Relaxed structures from a DFT study of the etch step (*C)3Si• + HCl(g) → (*C)3SiCl + H(g) (the dangling bond taking Cl from HCl) on 4H-SiC(0001), with one H on each top Si atom

They can include metastable forms, forms that only their symmetry keeps from distorting, and reference structures, such as a clean host or a free molecule. Many lattices were held, and may come from another functional. Learned potentials proposed many of the starting structures, and made any amorphous part.

A slab (48 C, 1 Cl, 24 H and 48 Si atoms, net moment 1 μB), relaxed in r2SCAN+rVV10 with the first 36 atoms held:
121
Lattice="10.6518 0 0 -5.3259 9.2248 0 0 0 27.5" pbc="T T F"
H 0 0 6
H 5.326 0 6
H 2.663 1.537 6
H 7.989 1.537 6
H 0 3.075 6
H 5.326 3.075 6
H -2.663 4.612 6
H 2.663 4.612 6
H 0 6.15 6
H 5.326 6.15 6
H -2.663 7.687 6
H 2.663 7.687 6
C 0 0 7.098
C 5.326 0 7.098
C 2.663 1.537 7.098
C 7.989 1.537 7.098
C 0 3.075 7.098
C 5.326 3.075 7.098
C -2.663 4.612 7.098
C 2.663 4.612 7.098
C 0 6.15 7.098
C 5.326 6.15 7.098
C -2.663 7.687 7.098
C 2.663 7.687 7.098
Si 3.551 0 7.729
Si 8.877 0 7.729
Si 0.888 1.537 7.729
Si 6.214 1.537 7.729
Si -1.775 3.075 7.729
Si 3.551 3.075 7.729
Si 0.888 4.612 7.729
Si 6.213 4.612 7.729
Si -1.775 6.15 7.729
Si 3.551 6.15 7.729
Si -4.438 7.687 7.729
Si 0.888 7.687 7.729
C 3.551 0 9.615
C 8.877 0 9.615
C 0.888 1.537 9.615
C 6.214 1.538 9.615
C -1.775 3.075 9.615
C 3.55 3.075 9.615
C 0.888 4.612 9.615
C 6.214 4.612 9.615
C -1.775 6.15 9.615
C 3.55 6.15 9.615
C -4.438 7.687 9.615
C 0.888 7.688 9.615
Si 0 0 10.245
Si 5.326 0 10.245
Si 2.663 1.537 10.244
Si 7.99 1.537 10.243
Si 0 3.074 10.243
Si 5.326 3.075 10.243
Si -2.663 4.612 10.243
Si 2.663 4.612 10.245
Si 5.326 6.149 10.243
Si 0 6.15 10.243
Si -2.662 7.687 10.243
Si 2.663 7.687 10.244
C 0.001 -0.001 12.127
C 5.327 0.001 12.127
C 2.663 1.537 12.126
C 7.99 1.537 12.125
C 0 3.074 12.125
C 5.325 3.076 12.125
C -2.663 4.612 12.126
C 2.662 4.613 12.126
C 5.325 6.149 12.125
C 0 6.151 12.125
C -2.662 7.688 12.125
C 2.663 7.688 12.126
Si 1.776 0 12.762
Si 7.102 0 12.762
Si -0.887 1.537 12.761
Si 4.438 1.538 12.762
Si 1.775 3.075 12.762
Si 7.1 3.073 12.757
Si -0.886 4.612 12.757
Si 4.438 4.612 12.761
Si -3.552 6.152 12.757
Si 1.775 6.15 12.762
Si -0.887 7.688 12.762
Si 4.438 7.687 12.762
C 1.776 0 14.653
C 7.102 0 14.654
C -0.888 1.538 14.653
C 4.438 1.538 14.653
C 1.776 3.075 14.652
C 7.097 3.069 14.65
C -0.88 4.613 14.65
C 4.438 4.613 14.652
C -3.555 6.157 14.65
C 1.776 6.151 14.652
C -0.888 7.687 14.653
C 4.438 7.687 14.652
Si -2.663 4.613 15.246
Si 0 0 15.271
Si 5.326 0.001 15.271
Si 2.663 1.538 15.271
Si 7.99 1.537 15.274
Si 0.001 3.074 15.273
Si 5.324 3.075 15.273
Si 2.663 4.613 15.27
Si 0.001 6.151 15.274
Si 5.324 6.15 15.273
Si -2.662 7.688 15.275
Si 2.663 7.688 15.271
H 0 -0.001 16.761
H 5.326 0.001 16.761
H 2.663 1.538 16.76
H 7.988 1.542 16.764
H 0.002 3.077 16.763
H 5.326 3.074 16.763
H 2.663 4.613 16.76
H 0.001 6.148 16.763
H 5.325 6.152 16.763
H -2.664 7.684 16.764
H 2.663 7.687 16.76
Cl -2.655 4.658 18.873
H -2.674 4.685 20.155

A slab (48 C, 1 Cl, 24 H and 48 Si atoms, net moment 1 μB), relaxed in r2SCAN+rVV10 with the first 36 atoms held:
121
Lattice="10.6518 0 0 -5.3259 9.2248 0 0 0 27.5" pbc="T T F"
H 0 0 6
H 5.326 0 6
H 2.663 1.537 6
H 7.989 1.537 6
H 0 3.075 6
H 5.326 3.075 6
H -2.663 4.612 6
H 2.663 4.612 6
H 0 6.15 6
H 5.326 6.15 6
H -2.663 7.687 6
H 2.663 7.687 6
C 0 0 7.098
C 5.326 0 7.098
C 2.663 1.537 7.098
C 7.989 1.537 7.098
C 0 3.075 7.098
C 5.326 3.075 7.098
C -2.663 4.612 7.098
C 2.663 4.612 7.098
C 0 6.15 7.098
C 5.326 6.15 7.098
C -2.663 7.687 7.098
C 2.663 7.687 7.098
Si 3.551 0 7.729
Si 8.877 0 7.729
Si 0.888 1.537 7.729
Si 6.214 1.537 7.729
Si -1.775 3.075 7.729
Si 3.551 3.075 7.729
Si 0.888 4.612 7.729
Si 6.213 4.612 7.729
Si -1.775 6.15 7.729
Si 3.551 6.15 7.729
Si -4.438 7.687 7.729
Si 0.888 7.687 7.729
C 3.55 0 9.614
C 8.876 0.001 9.614
C 0.887 1.538 9.614
C 6.213 1.537 9.615
C -1.776 3.075 9.615
C 3.551 3.075 9.614
C 0.888 4.612 9.615
C 6.214 4.613 9.615
C -1.776 6.15 9.615
C 3.551 6.15 9.614
C -4.439 7.688 9.615
C 0.887 7.687 9.614
Si -0.001 0.001 10.243
Si 5.325 -0.001 10.243
Si 2.662 1.538 10.242
Si 7.988 1.538 10.244
Si -0.001 3.075 10.244
Si 5.326 3.075 10.244
Si -2.663 4.613 10.246
Si 2.663 4.613 10.243
Si -0.001 6.15 10.244
Si 5.326 6.15 10.244
Si -2.664 7.687 10.244
Si 2.662 7.688 10.242
C -0.002 0.002 12.123
C 2.662 1.538 12.122
C 7.988 1.538 12.126
C -0.001 3.076 12.127
C 5.326 3.075 12.126
C -2.664 4.613 12.132
C 2.663 4.613 12.123
C -0.001 6.149 12.127
C 5.326 6.15 12.126
C -2.664 7.687 12.126
C 2.662 7.688 12.122
C -0.001 9.224 12.123
Si 1.774 0.001 12.758
Si 7.1 0 12.759
Si -0.889 1.538 12.762
Si 4.437 1.537 12.758
Si 1.775 3.075 12.758
Si 7.099 3.073 12.764
Si -0.886 4.613 12.764
Si 4.438 4.613 12.761
Si -3.553 6.152 12.764
Si 1.776 6.15 12.758
Si -0.889 7.687 12.762
Si 4.437 7.689 12.758
C 1.773 0.002 14.645
C 7.099 -0.001 14.646
C 4.436 1.536 14.645
C 1.775 3.076 14.646
C 1.775 6.15 14.646
C 4.437 7.689 14.646
C 9.762 1.539 14.653
C 7.1 3.076 14.663
C -0.889 4.613 14.664
C 4.437 4.613 14.652
C -3.552 6.15 14.663
C -0.889 7.687 14.652
Si 7.988 4.612 15.246
Si 5.325 0.001 15.268
Si 10.651 0 15.268
Si 2.662 1.538 15.265
Si 7.989 1.53 15.278
Si 0.005 3.07 15.277
Si 5.316 3.072 15.275
Si 2.661 4.613 15.267
Si 0.005 6.156 15.277
Si 5.316 6.153 15.276
Si -2.663 7.697 15.276
Si 2.662 7.688 15.265
H 5.327 0.006 16.756
H 2.662 1.538 16.753
H 7.985 1.505 16.765
H 0.03 3.056 16.764
H 5.288 3.057 16.761
H 2.657 4.613 16.755
H 0.029 6.171 16.763
H 5.292 6.169 16.762
H -2.667 7.727 16.762
H 2.663 7.688 16.753
H 5.327 9.221 16.756
Cl -2.661 4.609 17.319
H -2.245 4.352 20.436

A slab (48 C, 1 Cl, 24 H and 48 Si atoms, net moment 1 μB), relaxed in r2SCAN+rVV10 with the first 36 atoms held:
121
Lattice="10.6518 0 0 -5.3259 9.2248 0 0 0 27.5" pbc="T T F"
H 0 0 6
H 5.326 0 6
H 2.663 1.537 6
H 7.989 1.537 6
H 0 3.075 6
H 5.326 3.075 6
H -2.663 4.612 6
H 2.663 4.612 6
H 0 6.15 6
H 5.326 6.15 6
H -2.663 7.687 6
H 2.663 7.687 6
C 0 0 7.098
C 5.326 0 7.098
C 2.663 1.537 7.098
C 7.989 1.537 7.098
C 0 3.075 7.098
C 5.326 3.075 7.098
C -2.663 4.612 7.098
C 2.663 4.612 7.098
C 0 6.15 7.098
C 5.326 6.15 7.098
C -2.663 7.687 7.098
C 2.663 7.687 7.098
Si 3.551 0 7.729
Si 8.877 0 7.729
Si 0.888 1.537 7.729
Si 6.214 1.537 7.729
Si -1.775 3.075 7.729
Si 3.551 3.075 7.729
Si 0.888 4.612 7.729
Si 6.213 4.612 7.729
Si -1.775 6.15 7.729
Si 3.551 6.15 7.729
Si -4.438 7.687 7.729
Si 0.888 7.687 7.729
C 3.551 0 9.615
C 8.877 0 9.614
C 0.888 1.537 9.615
C 6.214 1.538 9.616
C -1.775 3.075 9.615
C 3.55 3.075 9.615
C 0.887 4.612 9.615
C 6.214 4.612 9.615
C -1.775 6.149 9.615
C 3.55 6.15 9.615
C -4.438 7.687 9.615
C 0.888 7.688 9.614
Si 0 0 10.244
Si 5.326 0 10.244
Si 2.663 1.537 10.244
Si 7.99 1.537 10.243
Si 0 3.074 10.243
Si 5.326 3.075 10.243
Si -2.663 4.612 10.244
Si 2.663 4.612 10.245
Si 5.326 6.149 10.243
Si 0 6.151 10.243
Si -2.662 7.687 10.243
Si 2.663 7.687 10.243
C 5.327 0.001 12.127
C 2.664 1.537 12.126
C 7.991 1.538 12.124
C 0 3.073 12.125
C 5.325 3.076 12.125
C -2.663 4.613 12.128
C 2.662 4.612 12.127
C 5.326 6.149 12.125
C 0 6.151 12.125
C -2.661 7.688 12.125
C 2.663 7.687 12.126
C -5.325 9.224 12.127
Si 1.777 -0.001 12.761
Si 7.102 0.001 12.761
Si -0.887 1.537 12.76
Si 4.438 1.539 12.761
Si 1.775 3.075 12.761
Si 7.101 3.074 12.757
Si -0.885 4.612 12.758
Si 4.438 4.612 12.761
Si -3.551 6.151 12.757
Si 1.775 6.15 12.762
Si -0.887 7.688 12.761
Si 4.439 7.687 12.761
C 1.776 0.001 14.652
C 7.102 0 14.652
C -0.887 1.537 14.652
C 4.438 1.537 14.653
C 1.777 3.074 14.652
C 7.097 3.067 14.653
C -0.879 4.612 14.653
C 4.439 4.613 14.652
C -3.555 6.158 14.652
C 1.776 6.151 14.652
C -0.887 7.687 14.653
C 4.438 7.687 14.653
Si -2.663 4.613 15.246
Si 0 0 15.269
Si 5.327 0.001 15.269
Si 2.664 1.538 15.27
Si 7.991 1.535 15.274
Si 0.002 3.072 15.274
Si 5.323 3.075 15.274
Si 2.663 4.613 15.269
Si 0.002 6.152 15.274
Si 5.324 6.15 15.274
Si -2.662 7.69 15.274
Si 2.663 7.688 15.27
H 0 0 16.759
H 5.328 0.001 16.759
H 2.663 1.538 16.761
H 7.993 1.529 16.763
H 0.006 3.068 16.763
H 5.319 3.074 16.764
H 2.662 4.612 16.759
H 0.006 6.155 16.764
H 5.321 6.151 16.763
H -2.661 7.693 16.763
H 2.663 7.688 16.76
Cl -2.585 4.505 18.755
H -2.55 4.456 20.037
